An O atom (bonded to 1 In, 1 Ga and 2 Zn; 2.88 Å from the defect) at an O vacancy holding one H (charge -1; as H on metal; the missing O was bonded to 2 In and 1 Ga; nearest metals In at 1.4 Å, In at 2.1 Å, Ga at 2.7 Å, Ga at 3.2 Å and Zn at 3.2 Å) in amorphous InGaZnO4 of low density (5.53 g/cm³) was studied in r2SCAN meta-GGA (remark: not checked against measurements; a learned potential made the glass; it may ionize in a larger cell; metals trap two of the electrons, and in HSE06 such forms are almost never as stable as charge +1; without the cell's charged background, about 0.2 eV higher per unit of positive charge; with the core hole its sign may differ), where its initial-state O 1s binding energy relative to the average for oxygen in the defect-free film equals 0.34 eV and its initial-state oxygen 1s core-electron binding energy minus that of the same atom without the defect equals -0.15 eV.